First-principles data

Hf3Hg2B5 (space group P-3m1)
functional: r2SCAN
volume: 12.8 Å3/atom

VMn (space group Pm-3m), (111) surface
functional: r2SCAN
surface energy per unit area: 2.60 J/m2

Hf7TeO16 (space group C2)
functional: r2SCAN
volume: 12.3 Å3/atom

Ca3Ga2Sn3O12 (space group I-42d)
functional: r2SCAN
enthalpy of formation: -2.40 eV/atom

Na2CrO3 (space group Cc), (110)-oriented surface
functional: r2SCAN
remark: may be polar
surface energy per unit area: 0.55 J/m2

Ra9Pd6O2 (space group R-3), (02-21)-oriented surface
functional: r2SCAN
workfunction: 2.08 eV

Li2Cu2SiTe3Se (space group Pmn21), interstitial H
functional: the study of a defect (r²SCAN, against HSE06's band edges)
defect formation energy E_f (EF at midgap, most favorable chemical potentials): 1.41 eV

pyrite-type palladium(II) fluoride, (100)-oriented surface, slab: large
functional: the study of adsorption in HSE06+D4 (starting from r²SCAN's structures)
energy of adsorption of CO from the D4-corrected HSE06 hybrid functional: -1.34 eV

Li18Zr9AsN17 (space group P3m1)
functional: r2SCAN
enthalpy of formation: -1.24 eV/atom

ruarsite (RuAsS) (space group P21/c), (100) surface
functional: r2SCAN
remark: on (100), next to Ru and S
energy barrier for dissociating gaseous H2 on the surface (r²SCAN): 0.6 eV
H2 dissociation TS energy (r2SCAN): 0.60 eV
r2SCAN dissociative adsorption energy of H2 (adjacent fragments): -0.04 eV

BaNb2O6 (space group P-31m)
functional: G0W0@r²SCAN
offset of the lowest direct bandgap above the fundamental bandgap in one-shot GW before excitonic corrections: 0.27 eV

NaZr8TaC8Sb2 (space group R-3m)
functional: r2SCAN
net spin moment: 0.00 μB/atom

BaCaSn (space group P4/nmm)
functional: r2SCAN
volumetric mass density: 4.20 g/cm^3
E_coh per atom: 3.28 eV/atom

KHg4Ga5Se6S6 (space group P1)
functional: r2SCAN
enthalpy of formation: -0.65 eV/atom

Ba3Lu2Ag2O5Te2 (space group I4/mmm)
functional: SCAN
volume: 20.6 Å3/atom

K3Pd8Hg (space group R-3m)
functional: r2SCAN
remark: the magnetic order is undecided
net spin moment: 0.08 μB/atom

Eu3(BO3)2 (space group C2/c), (100)-oriented surface
functional: r2SCAN
surface energy per unit area: 0.79 J/m2

CaMgAsI (space group R-3m)
functional: r²SCAN+rVV10
volume: 29.2 Å3/atom

palladium dioxide (space group C2/m)
functional: r2SCAN
volume: 11.4 Å3/atom

CaNi9Rh3Ge2As5 (space group Pm)
functional: r2SCAN
enthalpy of formation: -0.37 eV/atom

Cu2Ge2WSe4S4 (space group P-42m), neutral Cu vacancy, Cu-rich
functional: r2SCAN
E_f: 1.23 eV

ordered RuGe0.5Si0.5 (space group Pmma)
functional: r2SCAN
net spin moment: 0.00 μB/atom

TiGe2V2O10 (space group P42/mnm)
functional: r²SCAN+U
volume: 9.7 Å3/atom

ScGaS3 (space group Pnma)
functional: r2SCAN
enthalpy of formation: -1.50 eV/atom

Ca3LaH9 (space group P-3m1), wavelength: 450, thickness: 1000, diameter: 30, bias: 2, gap: HSE06, bands: semilocal
functional: HSE06, with r²SCAN's spin-orbit correction
computed energy gap of the photodiode's absorbing layer: 1.60 eV

Cd14SnTe16 (space group P-42m)
functional: r²SCAN+rVV10
bulk elastic modulus: 38 GPa

(NO2)8Au(PF6)7F6 (space group Cmmm)
functional: HSE06+D3
volume: 12.6 Å3/atom

iron diboride (space group Pmma)
functional: r2SCAN
maximum local moment m_max: 1.56 μB
saturation magnetic polarisation Js: 0.00 T
absolute value of the spin polarization at EF: 0.00 %
energy gain of the FM state over the most stable alternative spin configuration: -22 meV per magnetic atom

Mg4MnTe5 (space group I-4)
functional: HSE06
computed minimum vertical gap between the valence and conduction bands: 3.02 eV

2H-molybdenum ditelluride (space group P63/mmc)
functional: vdW-DF-cx
volumetric mass density: 7.88 g/cm^3
experiment: density 7.7 g/cm³

Tl3YF6 (space group P21/c)
functional: HSE06
computed band gap: 5.06 eV

praseodymium titanate (space group Fd-3m), (331)-oriented surface
functional: r2SCAN
surface energy per unit area: 1.10 J/m2